Relaxed structures from a DFT study of Pt on Ga's site in Ga3AlP4 (P-43m)

They can include metastable forms and reference structures, such as a clean host or a free molecule. Learned potentials proposed many of the starting structures, and made any amorphous part.

A periodic cell (Al12Ga35P48Pt, charge -2, atomic moments summing to 0.6 μB), relaxed in r2SCAN:
96
Lattice="5.4595 10.9189 5.4595 5.4595 5.4595 -10.9189 -5.4595 10.9189 -5.4595" pbc="T T T"
P 1.316 17.69 -14.987
Ga 0.003 13.655 -13.651
Ga 2.728 10.919 -13.644
P 1.375 15.016 -12.293
P 4.072 17.737 -12.285
Ga 2.753 8.234 -10.901
Al 5.415 10.881 -10.891
Ga 2.722 13.64 -10.931
Al -0.01 16.394 -10.95
Al 5.442 16.376 -10.931
Ga 2.707 19.146 -10.935
Al 5.454 21.833 -10.912
P 1.341 12.298 -9.56
P -1.368 15.021 -9.556
P 4.089 15.007 -9.556
P 1.367 17.739 -9.564
P 6.813 17.733 -9.558
P 4.083 9.538 -9.539
P 6.81 12.259 -9.547
P 4.098 20.469 -9.544
Ga 2.783 5.495 -8.162
Ga 0.024 8.181 -8.192
Pt 5.504 8.238 -8.237
Ga -2.721 10.909 -8.19
Ga 2.744 10.908 -8.246
Ga -0.017 13.644 -8.196
Ga 5.454 13.633 -8.186
Ga 2.72 16.375 -8.192
Ga 8.194 16.381 -8.181
Ga 5.458 19.116 -8.191
Ga 2.732 21.842 -8.193
Ga 8.143 10.877 -8.134
P 4.194 6.861 -6.888
P 1.393 9.549 -6.837
P 6.789 9.533 -6.788
P -1.363 12.272 -6.818
P 4.095 12.263 -6.826
P 1.356 15.004 -6.824
P 6.824 15.007 -6.825
P 4.102 17.732 -6.825
P 9.555 17.739 -6.809
P 1.363 20.468 -6.829
P 6.817 20.467 -6.839
P 4.095 23.204 -6.821
Ga 2.729 2.734 -5.457
Ga 2.792 8.147 -5.514
Ga -2.719 8.187 -5.468
Al -5.427 10.908 -5.46
Al 0.015 10.893 -5.477
Al 5.493 10.908 -5.46
Ga 2.734 13.63 -5.469
Al -0.027 16.344 -5.452
Ga 2.731 19.096 -5.464
Al 5.465 21.833 -5.469
Al 0.01 5.456 -5.449
Ga -2.783 13.579 -5.416
Ga 8.196 13.644 -5.447
Al 5.473 16.376 -5.448
P 1.389 6.817 -4.102
P -1.339 9.535 -4.106
P 4.095 9.552 -4.102
P 1.359 12.276 -4.098
P 6.813 12.3 -4.078
P -1.403 14.996 -4.086
P 4.093 15.007 -4.095
P 9.558 15.017 -4.1
P 1.355 17.721 -4.113
P 6.845 17.74 -4.101
P 4.101 20.463 -4.103
Ga -2.739 10.92 -2.781
Ga -0.003 2.72 -2.716
Ga 2.717 5.439 -2.72
Ga 0.013 8.17 -2.746
Ga 5.455 8.177 -2.739
Ga 2.728 10.904 -2.733
Ga -0.023 13.636 -2.731
Ga 5.466 13.659 -2.711
Ga 2.729 16.372 -2.73
Ga 0.003 19.087 -2.736
P -1.352 6.82 -1.37
P 4.09 6.813 -1.36
P 1.36 9.544 -1.362
P 4.093 12.277 -1.362
P 1.357 15.008 -1.368
P 6.83 15.028 -1.361
P -1.363 17.738 -1.364
P 4.105 17.733 -1.369
P 1.367 20.45 -1.391
P 1.357 4.079 -1.345
Ga 2.714 8.166 0.013
Al 5.459 10.908 0.003
Ga 2.724 13.642 0.003
P 4.089 9.544 1.365
P 6.823 12.278 1.363
P 4.093 15.009 1.365
P 1.368 17.744 1.356

A periodic cell (Al12Ga35P48Pt, atomic moments summing to 1.8 μB), relaxed in r2SCAN:
96
Lattice="5.4595 10.9189 5.4595 5.4595 5.4595 -10.9189 -5.4595 10.9189 -5.4595" pbc="T T T"
Ga 0.001 13.653 -13.647
P 4.101 12.275 -12.274
P 1.366 15.024 -12.289
P 4.088 17.748 -12.281
P 4.098 23.207 -12.275
Al 5.461 5.464 -10.912
Ga 2.739 8.202 -10.909
Al 0 10.916 -10.918
Al 5.465 10.903 -10.905
Ga 2.729 13.651 -10.924
Al -0.004 16.385 -10.928
Al 5.455 16.381 -10.92
Ga 2.722 19.12 -10.926
P 1.364 12.285 -9.558
P 6.821 12.282 -9.554
P -1.372 15.018 -9.554
P 4.092 15.016 -9.556
P 1.361 17.748 -9.566
P 6.82 17.743 -9.555
P 4.093 20.478 -9.554
P 6.821 23.204 -9.555
P 4.119 9.53 -9.521
Ga 2.728 5.468 -8.185
Ga 0.003 8.19 -8.19
Pt 5.468 8.169 -8.181
Ga -2.729 10.921 -8.192
Ga 2.736 10.918 -8.192
Ga 8.189 10.921 -8.186
Ga 5.459 13.649 -8.19
Ga 0.001 13.655 -8.19
Ga 2.727 16.384 -8.195
Ga 8.192 16.385 -8.185
Ga 0.001 19.105 -8.191
Ga 5.459 19.112 -8.189
Ga 2.729 21.84 -8.19
P 4.092 6.84 -6.83
P 6.813 9.546 -6.849
P 1.37 9.558 -6.83
P -1.358 12.28 -6.827
P 4.102 12.279 -6.825
P 1.369 15.018 -6.825
P 6.825 15.017 -6.826
P 4.099 17.74 -6.826
P 9.556 17.747 -6.812
P 1.364 20.473 -6.827
P 6.825 20.478 -6.825
P 4.099 23.203 -6.825
Ga -2.728 8.187 -5.459
Ga 2.727 8.19 -5.46
Al 0.006 10.918 -5.46
Al 5.458 10.905 -5.468
Ga 2.733 13.644 -5.464
Ga -2.725 13.651 -5.462
Ga 8.191 13.655 -5.455
Al 0 16.375 -5.457
Al 5.464 16.38 -5.458
Ga 2.731 19.106 -5.463
P 1.359 6.823 -4.091
P -1.363 9.557 -4.1
P 4.094 9.552 -4.095
P -4.097 12.302 -4.097
P 1.365 12.287 -4.096
P 6.822 12.282 -4.104
P -1.368 15.017 -4.092
P 4.095 15.014 -4.098
P 9.553 15.023 -4.089
P 1.365 17.745 -4.097
P 6.828 17.751 -4.099
P 4.093 20.472 -4.096
Ga -2.728 5.461 -2.729
Ga 2.728 5.462 -2.724
Ga -0.003 8.191 -2.726
Ga -2.732 10.931 -2.738
Ga 2.73 10.918 -2.731
Ga -0.004 13.647 -2.729
Ga 5.457 13.644 -2.732
Ga 2.73 16.378 -2.73
Ga -0.001 19.109 -2.731
P 1.363 4.091 -1.366
P 4.097 6.825 -1.36
P 1.363 9.558 -1.363
P 4.095 12.281 -1.361
P 1.364 15.013 -1.368
P 6.821 15.012 -1.366
P 4.098 17.744 -1.367
P 1.367 20.475 -1.366
Ga 2.727 8.187 0.002
Al 5.462 10.916 0.001
Ga 2.727 13.646 0
Ga 8.19 13.647 -0.001
Al 0.002 16.374 0.001
Al 5.458 16.377 0.001
P 4.09 9.557 1.365
P 6.821 12.287 1.363
P 4.093 15.014 1.364
Ga 5.455 13.647 2.732

A periodic cell (Al12Ga35P48Pt, charge +2, atomic moments summing to 0.6 μB), relaxed in r2SCAN:
96
Lattice="5.4595 10.9189 5.4595 5.4595 5.4595 -10.9189 -5.4595 10.9189 -5.4595" pbc="T T T"
P 1.361 17.797 -14.975
Ga 0 13.65 -13.648
Ga 2.74 16.391 -13.617
P 4.098 12.274 -12.276
P 1.368 15.013 -12.285
P 4.083 23.191 -12.275
Ga 2.736 13.654 -10.914
Al 0.033 16.39 -10.914
Ga 2.762 19.083 -10.886
P 1.367 12.278 -9.556
P -1.372 15.026 -9.565
P 4.098 15.014 -9.55
P 6.819 23.204 -9.552
P 4.096 9.508 -9.543
P 6.82 12.285 -9.549
P 1.371 17.745 -9.538
P 4.1 20.482 -9.547
Pt 5.454 8.199 -8.19
Ga 2.716 10.933 -8.164
Ga 0.006 13.674 -8.188
Ga 5.462 13.656 -8.186
Ga 2.741 16.376 -8.179
Ga 0.005 19.108 -8.178
Ga 5.46 19.107 -8.188
Ga 2.725 21.836 -8.188
P 4.119 6.871 -6.837
P 6.823 9.475 -6.837
P 1.349 9.562 -6.826
P -1.373 12.287 -6.829
P 4.1 12.284 -6.827
P 1.369 15.02 -6.818
P 6.826 15.018 -6.824
P 4.097 17.749 -6.821
P 1.363 20.477 -6.822
P 6.816 20.491 -6.833
P 4.098 23.203 -6.83
Ga -2.742 8.194 -5.453
Al 5.43 10.905 -5.464
Ga 8.181 13.648 -5.466
Ga -2.713 13.7 -5.477
Ga 2.728 13.652 -5.455
Al 0.012 16.394 -5.453
Al 5.452 16.376 -5.466
Al 10.885 16.401 -5.456
Ga 2.73 19.114 -5.46
Ga 8.157 19.098 -5.493
Al 5.451 21.838 -5.456
Ga 2.736 24.571 -5.471
Ga 2.712 8.237 -5.445
Al -0.008 10.939 -5.447
P 1.359 6.824 -4.103
P -1.374 9.563 -4.098
P 4.096 9.553 -4.08
P 1.371 12.285 -4.094
P 6.827 12.269 -4.114
P -1.35 15.014 -4.089
P 4.094 15.018 -4.095
P 9.554 15.016 -4.095
P 1.367 17.76 -4.086
P 6.811 17.758 -4.102
P 4.084 20.482 -4.088
Ga 8.187 16.397 -2.769
Ga -2.726 5.462 -2.736
Ga 2.741 5.48 -2.736
Ga 0.002 8.208 -2.723
Ga 2.733 10.933 -2.719
Ga 0.015 13.649 -2.723
Ga 5.458 13.65 -2.746
Ga 2.727 16.386 -2.729
Ga -0.015 19.115 -2.728
Ga 5.444 19.115 -2.731
Ga 2.717 21.85 -2.735
P 1.364 4.101 -1.382
P 4.098 6.824 -1.358
P 1.372 9.556 -1.361
P -1.344 12.284 -1.356
P 4.103 12.296 -1.362
P 1.37 15.018 -1.368
P 6.838 15.028 -1.376
P 4.086 17.756 -1.365
P 1.358 20.492 -1.351
Al 0.024 5.462 -0.006
Ga 2.737 8.191 -0.001
Al 0.014 10.914 0.013
Al 5.462 10.924 -0.003
Ga 2.731 13.654 -0.001
Al 0.004 16.372 -0.001
Al 5.453 16.386 -0.016
P 4.094 9.56 1.365
P 1.369 12.29 1.366
P 6.821 12.298 1.356
P 4.099 15.023 1.356
Ga 2.731 5.456 2.702
Ga 2.725 10.919 2.725
Ga 5.457 13.655 2.716
P 4.09 12.298 4.086

A periodic cell (Al6Ga17P24Pt, charge +2, net moment 1 μB), relaxed in HSE06:
48
Lattice="-5.4595 -5.4595 5.4595 -5.4595 5.4595 5.4595 -5.4595 0 -10.9189" pbc="T T T"
P -6.819 -1.352 -9.55
P -6.884 1.46 -6.802
P -9.582 4.119 -6.791
Ga -8.121 -2.668 -5.53
Al -5.412 0.044 -5.475
Al -10.878 -0.018 -5.447
Ga -8.251 2.793 -5.393
P -9.487 -4.01 -4.117
P -6.797 -1.338 -4.13
P -9.569 1.361 -4.078
P -12.247 -1.432 -4.015
Ga -8.171 -0.003 -2.782
Pt -10.914 -2.823 -2.734
Ga -13.667 0.001 -2.678
Ga -2.725 -0.015 -2.73
Ga -10.916 2.749 -2.729
Ga -5.458 2.724 -2.701
P -9.601 -1.433 -1.433
P -4.089 -1.372 -1.368
P -6.848 1.344 -1.366
P -12.264 1.362 -1.381
P -9.555 4.108 -1.367
Ga -8.171 -2.792 0.002
Al -10.958 -0.015 -0.007
Al -5.465 -0.014 -0.015
Ga -8.189 2.728 -0.001
P -6.845 -1.363 1.34
P -9.547 1.332 1.335
P -9.552 -4.083 1.385
P -12.285 -1.354 1.389
P -4.131 1.367 1.369
P -6.822 4.084 1.369
Ga -5.453 -2.732 2.699
Ga -8.188 -0.01 2.73
Ga -2.738 0.019 2.683
Ga -10.893 2.731 2.702
Ga -13.629 0.013 2.778
Ga -5.481 2.727 2.757
P -6.818 -4.078 4.076
P -9.532 -1.364 4.119
P -4.088 -1.351 4.077
P -6.825 1.328 4.128
P -12.244 1.371 4.089
Al -5.503 -5.419 5.472
Ga -8.202 -2.791 5.457
Al -10.911 -0.012 5.474
Ga -8.184 2.728 5.459
P -9.529 1.347 6.822

A periodic cell (Al6Ga17P24Pt, charge +1), relaxed in HSE06:
48
Lattice="-5.4595 -5.4595 5.4595 -5.4595 5.4595 5.4595 -5.4595 0 -10.9189" pbc="T T T"
P -6.811 -1.31 -9.541
P -9.581 4.118 -6.785
P -6.934 1.522 -6.739
Ga -8.077 -2.686 -5.576
Al -5.453 0.077 -5.475
Al -10.924 -5.387 -5.445
Al -10.887 -0.05 -5.426
Ga -8.293 2.776 -5.348
P -9.43 -3.955 -4.187
P -6.799 -1.34 -4.135
P -9.596 1.351 -4.051
P -12.207 -1.48 -3.997
Ga -8.208 -0.046 -2.764
Pt -10.909 -2.959 -2.739
Ga -13.631 -0.044 -2.697
Ga -2.726 -0.011 -2.729
Ga -5.467 2.724 -2.706
Ga -10.916 2.763 -2.73
P -9.637 -1.479 -1.454
P -4.089 -1.375 -1.365
P -12.235 1.349 -1.411
P -6.865 1.339 -1.377
P -9.565 4.15 -1.376
Ga -8.187 -2.774 -0.009
Al -10.949 -0.048 -0.028
Al -5.471 -0.005 -0.018
Ga -8.205 2.742 -0.018
P -6.84 -1.364 1.341
P -9.553 1.329 1.324
P -9.55 -4.083 1.383
P -12.297 -1.352 1.393
P -4.128 1.369 1.363
P -6.825 4.082 1.368
Ga -5.445 -2.731 2.707
Ga -8.188 -0.003 2.731
Ga -13.636 0.055 2.739
Ga -2.731 0.062 2.725
Ga -10.9 2.732 2.697
Ga -5.473 2.727 2.761
P -6.821 -4.078 4.078
P -9.538 -1.363 4.119
P -4.075 -1.35 4.073
P -6.82 1.327 4.139
P -12.246 1.374 4.096
Ga -8.189 -2.773 5.469
Al -10.907 -0.004 5.479
Ga -8.17 2.742 5.478
P -9.512 1.342 6.836

A periodic cell (Al6Ga17P24Pt, net moment 3 μB), relaxed in HSE06:
48
Lattice="-5.4595 -5.4595 5.4595 -5.4595 5.4595 5.4595 -5.4595 0 -10.9189" pbc="T T T"
P -9.556 -1.367 -6.818
P -6.825 1.368 -6.829
Ga -8.186 -2.731 -5.459
Al -10.91 0.002 -5.455
Al -5.448 0.006 -5.463
Ga -8.189 2.727 -5.46
P -9.554 -4.086 -4.084
P -12.277 -1.371 -4.089
P -6.822 -1.362 -4.1
P -9.55 1.362 -4.09
Pt -10.919 -2.73 -2.726
Ga -13.649 -0.002 -2.727
Ga -8.183 -0.002 -2.734
Ga -2.728 -0.004 -2.73
Ga -10.917 2.728 -2.729
P -15.013 -1.361 -1.358
P -9.556 -1.372 -1.37
P -4.095 -1.364 -1.364
P -12.283 1.364 -1.368
P -6.821 1.367 -1.365
P -9.55 4.094 -1.365
Ga -8.184 -2.733 -0.003
Al -10.923 0.002 -0.004
Al -5.457 0.004 0.001
Al -0.008 0.007 0.006
Ga -8.185 2.729 0
P -9.548 -4.091 1.366
P -12.279 -1.367 1.36
P -6.821 -1.362 1.365
P -9.548 1.363 1.364
P -4.094 1.366 1.367
P -6.819 4.094 1.365
Ga -10.915 -2.73 2.728
Ga -5.458 -2.731 2.731
Ga -13.646 -0.001 2.73
Ga -8.187 -0.003 2.729
Ga -2.728 -0.003 2.729
Ga -10.917 2.729 2.726
Ga -5.457 2.729 2.733
P -6.826 -4.091 4.093
P -9.553 -1.361 4.095
P -12.278 1.365 4.093
P -6.824 1.362 4.095
Ga -8.188 -2.732 5.46
Al -10.918 0.003 5.46
Ga -8.189 2.729 5.457
P -9.552 1.367 6.823
P -6.824 4.092 6.825

A periodic cell (Al6Ga17P24Pt, charge -1, net moment 2 μB), relaxed in HSE06:
48
Lattice="-5.4595 -5.4595 5.4595 -5.4595 5.4595 5.4595 -5.4595 0 -10.9189" pbc="T T T"
P -6.814 -1.323 -9.544
Ga -8.184 0.034 -8.148
P -6.899 1.43 -6.76
Ga -8.129 -2.732 -5.512
Al -5.491 0.047 -5.477
Al -10.884 -5.415 -5.442
Al -10.93 -0.04 -5.421
Ga -8.243 2.726 -5.41
P -9.468 -4.038 -4.165
P -6.809 -1.358 -4.103
P -9.585 1.35 -4.063
P -12.227 -1.43 -4.03
Pt -10.912 -2.908 -2.736
Ga -5.461 -2.729 -2.732
Ga -13.62 -0.039 -2.742
Ga -8.215 -0.041 -2.718
Ga -2.727 0.008 -2.729
Ga -10.917 2.743 -2.73
P -6.823 -4.094 -1.361
P -9.61 -1.43 -1.426
P -4.09 -1.362 -1.358
P -12.247 1.35 -1.397
P -6.833 1.363 -1.377
P -9.562 4.137 -1.373
Ga -8.211 -2.709 -0.03
Al -10.905 -0.04 -0.035
Al -5.464 0.011 -0.001
Ga -8.203 2.744 -0.019
P -9.562 1.36 1.349
P -9.547 -4.092 1.357
P -12.277 -1.368 1.364
P -6.83 -1.361 1.358
P -4.093 1.364 1.362
P -6.824 4.096 1.36
Ga -10.912 -2.73 2.725
Ga -5.462 -2.727 2.735
Ga -13.648 0.031 2.691
Ga -8.188 0.012 2.731
Ga -5.453 2.729 2.732
P -6.825 -4.089 4.105
P -9.547 -1.361 4.102
P -4.098 -1.366 4.098
P -6.812 1.359 4.112
P -4.106 4.101 4.103
Ga -8.164 -2.709 5.489
Al -10.912 0.011 5.462
Ga -8.172 2.744 5.478
P -9.543 1.365 6.837

A periodic cell (Al6Ga17P24Pt, charge -3), relaxed in HSE06:
48
Lattice="-5.4595 -5.4595 5.4595 -5.4595 5.4595 5.4595 -5.4595 0 -10.9189" pbc="T T T"
P -6.805 -1.348 -9.547
Ga -8.161 0 -8.107
P -6.781 1.378 -6.865
P -9.556 -1.398 -6.787
Al -5.525 0.004 -5.492
Ga -8.156 2.638 -5.511
Ga -8.201 -2.821 -5.425
P -9.573 -4.086 -4.072
P -12.25 -1.403 -4.079
P -6.831 -1.389 -4.086
P -9.554 1.336 -4.095
P -4.082 1.344 -4.135
Pt -10.907 -2.743 -2.742
Ga -5.476 -2.735 -2.718
Ga -8.215 -0.041 -2.685
Ga -2.721 0.012 -2.738
Ga -10.906 2.698 -2.739
P -9.568 -1.404 -1.398
P -4.085 -1.363 -1.36
P -12.258 1.341 -1.384
P -6.79 1.382 -1.378
P -9.555 4.112 -1.383
Al -10.86 -0.042 -0.053
Ga -8.208 -2.674 -0.039
Al -16.294 0.001 0.018
Al -5.445 0.017 0.009
Ga -8.194 2.736 -0.029
P -12.258 -1.4 1.31
P -6.814 4.098 1.345
P -6.8 -1.361 1.38
P -9.559 1.38 1.366
P -4.052 1.352 1.356
Ga -13.656 -0.005 2.631
Ga -10.899 -2.73 2.682
Ga -8.18 0.02 2.723
Ga -5.426 2.724 2.702
Ga -5.459 -2.728 2.761
P -6.812 -4.118 4.116
P -9.56 -1.362 4.066
P -12.306 1.348 4.086
P -6.801 1.381 4.081
Al -10.913 0.018 5.436
Ga -8.146 -2.675 5.477
Al -5.497 -0.044 5.496
Ga -8.165 2.736 5.474
P -9.568 1.38 6.825
Ga -8.139 -0.039 8.128
P -9.528 -1.389 9.527

A periodic cell (Al6Ga17P24Pt, charge -2, net moment 1 μB), relaxed in HSE06:
48
Lattice="-5.4595 -5.4595 5.4595 -5.4595 5.4595 5.4595 -5.4595 0 -10.9189" pbc="T T T"
P -6.806 -1.336 -9.542
Ga -8.16 0.044 -8.133
P -9.521 -1.384 -6.814
P -6.821 1.43 -6.816
Ga -8.147 -2.796 -5.48
Al -5.493 0.035 -5.492
Ga -8.215 2.659 -5.458
Al -10.868 -5.421 -5.442
Al -10.94 -0.072 -5.432
P -9.539 -4.021 -4.111
P -6.804 -1.382 -4.113
P -9.574 1.313 -4.07
Pt -10.913 -2.734 -2.739
Ga -8.207 -0.08 -2.699
Ga -2.722 -0.01 -2.739
Ga -10.913 2.707 -2.737
P -9.525 -1.466 -1.358
P -4.088 -1.372 -1.363
P -12.247 1.312 -1.405
P -6.819 1.359 -1.387
P -9.555 4.122 -1.393
Ga -8.154 -2.709 0.012
Al -10.877 -0.076 -0.049
Al -5.455 0.007 0.003
Ga -8.196 2.736 -0.035
P -12.299 -1.386 1.332
P -9.553 1.358 1.339
P -6.813 4.089 1.343
P -9.536 -4.106 1.35
P -6.785 -1.367 1.395
P -4.079 1.361 1.35
Ga -10.93 -2.735 2.686
Ga -13.66 0.04 2.658
Ga -8.177 0.013 2.719
Ga -10.917 2.718 2.72
Ga -5.446 2.723 2.72
Ga -5.433 -2.735 2.756
P -9.574 -1.367 4.045
P -6.824 -4.107 4.09
P -12.277 1.356 4.091
P -6.803 1.361 4.101
P -4.094 4.081 4.095
Ga -8.2 -2.706 5.426
Al -10.902 0.005 5.438
Ga -8.162 2.738 5.474
P -6.831 -1.458 6.791
P -9.542 1.362 6.827
Ga -8.151 -0.075 8.136

A periodic cell (Al6Ga17P24Pt, charge +3), relaxed in HSE06:
48
Lattice="-5.4595 -5.4595 5.4595 -5.4595 5.4595 5.4595 -5.4595 0 -10.9189" pbc="T T T"
P -6.83 1.407 -6.857
Ga -8.176 -2.651 -5.495
Al -10.877 0.017 -5.479
Al -5.393 0.009 -5.463
Ga -8.224 2.805 -5.43
P -6.816 -1.346 -4.119
P -9.559 1.37 -4.104
P -4.11 1.379 -4.075
P -9.587 -4.035 -4.047
P -12.267 -1.414 -4.05
Ga -8.158 0.032 -2.799
Pt -10.937 -2.726 -2.719
Ga -13.693 0.028 -2.663
Ga -2.741 -0.019 -2.736
Ga -10.929 2.741 -2.731
Ga -5.47 2.724 -2.699
P -9.59 -1.411 -1.411
P -4.099 -1.372 -1.372
P -6.849 1.346 -1.356
P -12.3 1.376 -1.356
P -9.56 4.076 -1.361
Ga -8.162 -2.807 0.022
Al -10.982 0.016 0.015
Al -5.471 -0.021 -0.018
Al -0.091 0.012 0.002
Ga -8.187 2.717 0.012
P -6.85 -1.362 1.341
P -9.547 1.332 1.344
P -12.297 -1.349 1.387
P -4.141 1.369 1.369
P -6.833 4.086 1.37
Ga -2.753 -0.009 2.648
Ga -5.466 -2.739 2.692
Ga -8.198 -0.022 2.728
Ga -10.898 2.726 2.704
Ga -13.646 -0.007 2.809
Ga -5.497 2.726 2.75
P -6.83 -4.083 4.067
P -9.55 -1.362 4.114
P -4.108 -1.351 4.072
P -6.847 1.332 4.11
P -12.255 1.37 4.084
P -4.129 4.118 4.121
Ga -8.231 -2.807 5.43
Ga -8.21 2.713 5.443
Al -10.929 -0.019 5.472
P -9.546 1.341 6.813
P -6.84 4.075 6.819

A periodic cell (Al6Ga17P24Pt, charge +1, net moment 2 μB), relaxed in HSE06:
48
Lattice="-5.4595 -5.4595 5.4595 -5.4595 5.4595 5.4595 -5.4595 0 -10.9189" pbc="T T T"
P -6.813 -1.345 -9.546
P -9.526 -1.343 -6.837
P -6.85 1.473 -6.808
P -9.581 4.117 -6.793
Ga -8.127 -2.693 -5.516
Al -5.427 0.053 -5.479
Al -10.903 -0.04 -5.446
Ga -8.247 2.768 -5.406
P -9.526 -3.993 -4.112
P -6.796 -1.341 -4.128
P -9.57 1.335 -4.076
Pt -10.915 -2.73 -2.728
Ga -13.648 -0.034 -2.711
Ga -8.187 -0.037 -2.749
Ga -2.725 -0.016 -2.73
Ga -10.916 2.736 -2.73
Ga -5.482 2.725 -2.726
P -4.087 -1.373 -1.361
P -12.262 1.338 -1.383
P -6.847 1.342 -1.369
P -9.56 4.115 -1.373
P -9.536 -1.464 -1.344
Ga -8.132 -2.775 0.046
Al -10.932 -0.036 -0.008
Al -5.464 -0.01 -0.008
Ga -8.196 2.731 -0.011
P -9.552 1.341 1.339
P -9.549 -4.086 1.386
P -6.808 -1.36 1.378
P -12.307 -1.345 1.381
P -4.126 1.368 1.366
P -6.825 4.083 1.361
Ga -5.431 -2.732 2.723
Ga -8.188 -0.002 2.73
Ga -2.716 0.047 2.704
Ga -10.896 2.733 2.709
Ga -13.655 0.045 2.753
Ga -5.477 2.73 2.751
P -6.822 -4.084 4.074
P -9.567 -1.361 4.082
P -6.821 1.337 4.124
P -12.249 1.37 4.093
Ga -8.24 -2.775 5.412
Al -5.486 -5.409 5.476
Al -10.912 -0.008 5.468
Ga -8.178 2.731 5.469
P -6.847 -1.468 6.816
P -9.528 1.345 6.827

A periodic cell (Al6Ga17P24Pt, charge -1), relaxed in HSE06:
48
Lattice="-5.4595 -5.4595 5.4595 -5.4595 5.4595 5.4595 -5.4595 0 -10.9189" pbc="T T T"
P -6.796 -1.309 -9.54
Ga -8.146 0.1 -8.161
P -9.483 -1.353 -6.837
P -6.866 1.545 -6.783
P -9.582 4.107 -6.794
Ga -8.071 -2.755 -5.549
Al -5.478 0.095 -5.505
Al -10.88 -5.365 -5.427
Al -10.935 -0.117 -5.429
Ga -8.288 2.704 -5.389
P -9.487 -3.918 -4.154
P -6.776 -1.355 -4.141
P -4.079 1.358 -4.085
P -9.599 1.277 -4.049
Ga -13.604 -0.117 -2.768
Ga -5.5 2.726 -2.771
Pt -10.908 -2.736 -2.741
Ga -8.21 -0.121 -2.706
Ga -2.717 -0.022 -2.74
Ga -10.907 2.726 -2.739
P -4.079 -1.376 -1.359
P -12.213 1.282 -1.425
P -6.843 1.337 -1.395
P -9.564 4.149 -1.39
P -9.491 -1.558 -1.316
Al -10.878 -0.115 -0.046
Al -5.463 -0.003 -0.006
Ga -8.202 2.739 -0.045
Ga -8.098 -2.749 0.077
P -9.556 1.342 1.317
P -4.111 1.365 1.348
P -6.815 4.077 1.342
P -12.333 -1.354 1.355
P -6.762 -1.362 1.415
Ga -8.183 0.012 2.72
Ga -13.671 0.094 2.685
Ga -10.897 2.726 2.706
Ga -5.462 2.722 2.744
Ga -5.396 -2.739 2.75
P -9.594 -1.362 4.035
P -6.818 -4.102 4.07
P -6.806 1.333 4.127
P -12.253 1.365 4.095
Ga -8.259 -2.752 5.367
Al -10.899 0 5.45
Ga -8.153 2.741 5.484
P -6.87 -1.556 6.761
P -9.509 1.335 6.833

A periodic cell (Al6Ga17P24Pt, net moment 1 μB), relaxed in HSE06 with forces of up to 0.13 eV/Å left:
48
Lattice="-5.4595 -5.4595 5.4595 -5.4595 5.4595 5.4595 -5.4595 0 -10.9189" pbc="T T T"
P -6.815 -1.304 -9.546
Ga -8.172 0.09 -8.177
P -9.518 -1.337 -6.845
P -6.929 1.535 -6.731
Ga -8.066 -2.698 -5.577
Al -5.471 0.093 -5.488
Al -10.91 -5.368 -5.436
Al -10.92 -0.069 -5.429
Ga -8.311 2.763 -5.354
P -9.44 -3.936 -4.2
P -12.252 -1.506 -4.062
P -6.791 -1.334 -4.133
P -9.61 1.324 -4.045
Pt -10.916 -2.924 -2.74
Ga -13.621 -0.071 -2.737
Ga -8.22 -0.073 -2.732
Ga -2.728 -0.003 -2.734
Ga -5.484 2.734 -2.737
Ga -10.918 2.76 -2.734
P -9.595 -1.507 -1.402
P -4.089 -1.365 -1.361
P -12.227 1.324 -1.424
P -6.859 1.349 -1.388
P -9.567 4.159 -1.381
Ga -8.167 -2.741 0.014
Al -10.918 -0.067 -0.036
Al -5.477 0.005 -0.013
Ga -8.209 2.748 -0.029
P -9.563 1.347 1.327
P -9.548 -4.08 1.374
P -6.818 -1.357 1.37
P -12.317 -1.341 1.378
P -4.121 1.372 1.352
P -6.827 4.093 1.353
Ga -5.435 -2.721 2.728
Ga -8.192 0.013 2.727
Ga -13.66 0.084 2.71
Ga -10.908 2.737 2.709
Ga -5.468 2.736 2.744
P -6.827 -4.079 4.077
P -9.563 -1.361 4.084
P -6.813 1.344 4.124
P -12.26 1.375 4.099
P -4.132 4.128 4.126
Ga -8.211 -2.744 5.438
Al -10.904 0.007 5.463
Ga -8.171 2.745 5.478
P -9.523 1.35 6.841

A periodic cell (Al6Ga17P24Pt, charge +2, net moment 1 μB), relaxed in DD-RSH-CAM:
48
Lattice="-5.4595 -5.4595 5.4595 -5.4595 5.4595 5.4595 -5.4595 0 -10.9189" pbc="T T T"
P -6.816 -1.347 -9.552
P -6.873 1.464 -6.794
P -9.586 4.122 -6.786
Ga -8.122 -2.667 -5.532
Al -5.409 0.046 -5.476
Al -10.873 -0.02 -5.447
Ga -8.25 2.794 -5.391
P -9.499 -4.007 -4.126
P -6.793 -1.334 -4.135
P -9.571 1.358 -4.08
P -12.232 -1.434 -4.017
Ga -8.178 -0.011 -2.781
Pt -10.914 -2.823 -2.733
Ga -13.66 -0.007 -2.679
Ga -2.725 -0.014 -2.73
Ga -10.916 2.75 -2.729
Ga -5.459 2.724 -2.697
P -9.618 -1.433 -1.428
P -4.092 -1.371 -1.366
P -6.85 1.336 -1.365
P -12.262 1.359 -1.379
P -9.557 4.112 -1.366
Ga -8.176 -2.791 -0.003
Al -10.963 -0.015 -0.006
Al -5.466 -0.014 -0.016
Ga -8.189 2.728 -0.004
P -6.844 -1.361 1.334
P -9.549 1.327 1.33
P -9.555 -4.083 1.384
P -12.285 -1.349 1.392
P -4.135 1.364 1.366
P -6.819 4.086 1.367
Ga -5.451 -2.731 2.695
Ga -8.188 -0.011 2.73
Ga -2.73 0.027 2.685
Ga -10.893 2.731 2.7
Ga -13.636 0.022 2.775
Ga -5.481 2.726 2.759
P -6.815 -4.078 4.076
P -9.533 -1.362 4.125
P -4.088 -1.346 4.074
P -6.823 1.322 4.133
P -12.24 1.367 4.092
Al -5.505 -5.417 5.471
Ga -8.198 -2.791 5.461
Al -10.911 -0.012 5.475
Ga -8.184 2.729 5.461
P -9.527 1.34 6.821
